[r²SCAN] barium hexafluorostannate (BaSnF6) [R-3]: average net Bader charge per Ba atom = 1.79 e, average net Bader charge per Sn atom = 2.83 e, average net Bader charge per F atom = -0.77 e
[r²SCAN] Co5La [Imma]: average net Bader charge per La atom = 1.39 e, average net Bader charge per Co atom = -0.28 e
[r²SCAN] AgIn3Sn2 [Cmmm]: average net Bader charge per Ag atom = -0.29 e, average net Bader charge per In atom = 0.13 e, average net Bader charge per Sn atom = -0.05 e
[r²SCAN] Sr5B3O9Cl [C222_1]: average net Bader charge per Sr atom = 1.64 e, average net Bader charge per B atom = 2.39 e, average net Bader charge per O atom = -1.62 e, average net Bader charge per Cl atom = -0.82 e
[r²SCAN] Fe2Ni2Ga [R-3m]: average net Bader charge per Fe atom = 0.26 e, average net Bader charge per Ni atom = -0.34 e, average net Bader charge per Ga atom = 0.17 e
[r²SCAN] CaHf15O31 [P1]: average net Bader charge per Ca atom = 1.59 e, average net Bader charge per Hf atom = 2.73 e, average net Bader charge per O atom = -1.37 e
[r²SCAN+rVV10] PtAu2F6 [P21/c]: average net Bader charge per Pt atom = 1.99 e, average net Bader charge per Au atom = 0.69 e, average net Bader charge per F atom = -0.56 e
[r²SCAN+rVV10] PaCe2Rb2Se6 [C2/m]: average net Bader charge per Rb atom = 0.81 e, average net Bader charge per Ce atom = 1.81 e, average net Bader charge per Pa atom = 2.12 e, average net Bader charge per Se atom = -1.23 e
[r²SCAN+U+rVV10] MnK2Br4 [P2_1/m]: average net Bader charge per K atom = 0.86 e, average net Bader charge per Mn atom = 1.28 e, average net Bader charge per Br atom = -0.75 e
[r²SCAN+U] Fe7Ti3O15 [Cc]: average net Bader charge per Fe atom = 1.74 e, average net Bader charge per Ti atom = 2.36 e, average net Bader charge per O atom = -1.28 e
[r²SCAN] PbTl3K3O8 [R-3m]: average net Bader charge per K atom = 0.84 e, average net Bader charge per Tl atom = 1.54 e, average net Bader charge per Pb atom = 2.01 e, average net Bader charge per O atom = -1.14 e
[r²SCAN] Ta2Se2S [P21/m]: average net Bader charge per Ta atom = 1.48 e, average net Bader charge per Se atom = -0.93 e, average net Bader charge per S atom = -1.09 e
[r²SCAN+rVV10] Pr4As3 [I-43d]: average net Bader charge per Pr atom = 1.36 e, average net Bader charge per As atom = -1.81 e
[r²SCAN+rVV10] AgCs4I2Cl [P2/m]: average net Bader charge per Cs atom = 0.80 e, average net Bader charge per Ag atom = -0.71 e, average net Bader charge per I atom = -0.81 e, average net Bader charge per Cl atom = -0.87 e
[r²SCAN] Au4Sr2Ba5 [C2/m]: average net Bader charge per Ba atom = 0.97 e, average net Bader charge per Sr atom = 1.19 e, average net Bader charge per Au atom = -1.81 e
[r²SCAN] IrMnYSi2 [I-4m2]: average net Bader charge per Y atom = 1.72 e, average net Bader charge per Mn atom = 0.53 e, average net Bader charge per Ir atom = -1.82 e, average net Bader charge per Si atom = -0.22 e
[r²SCAN] RuNdGe [P4/nmm]: average net Bader charge per Nd atom = 1.36 e, average net Bader charge per Ru atom = -0.70 e, average net Bader charge per Ge atom = -0.65 e
[r²SCAN] Sn4Ir3RhBa2 [P-4m2]: average net Bader charge per Ba atom = 1.29 e, average net Bader charge per Rh atom = -0.65 e, average net Bader charge per Ir atom = -1.27 e, average net Bader charge per Sn atom = 0.47 e
[r²SCAN] Mg2Ca2As2O [I4/mmm]: average net Bader charge per Ca atom = 1.43 e, average net Bader charge per Mg atom = 1.67 e, average net Bader charge per As atom = -2.23 e, average net Bader charge per O atom = -1.75 e
[r²SCAN] Li2NiSi3 [P63/mmc]: average net Bader charge per Li atom = 0.87 e, average net Bader charge per Ni atom = -0.69 e, average net Bader charge per Si atom = -0.35 e
[r²SCAN] PbNaF5 [C2/c]: average net Bader charge per Na atom = 0.92 e, average net Bader charge per Pb atom = 2.52 e, average net Bader charge per F atom = -0.69 e
[r²SCAN+rVV10] KSeH [P2_1/m]: average net Bader charge per K atom = 0.81 e, average net Bader charge per H atom = -0.14 e, average net Bader charge per Se atom = -0.67 e
[r²SCAN] Ba6Si2Bi [Immm]: average net Bader charge per Ba atom = 0.92 e, average net Bader charge per Si atom = -1.63 e, average net Bader charge per Bi atom = -1.93 e
[r²SCAN] Zr2FeGe2 [C2/m]: average net Bader charge per Zr atom = 1.39 e, average net Bader charge per Fe atom = -0.25 e, average net Bader charge per Ge atom = -1.26 e